DFT results

compound; symmetry; system; theory; reflectance contrast between polarisations at 555 nm [points]
monoclinic Ba5Ac2Nb16O40; Pm, #6; wavelength: 555, thickness: 200; r²SCAN; 11
rock-salt ZnSe; -; -; r²SCAN; 0
cubic Li2ZnGa; F-43m, #216; wavelength: 555, thickness: 10; GGA-PBEsol; 0
cubic AgIr2S4; Fd-3m, #227; wavelength: 555, thickness: 200; GGA-PBEsol; 0
tetragonal BaCuBiAs; I4/mmm, #139; wavelength: 555, thickness: 10; r²SCAN; 3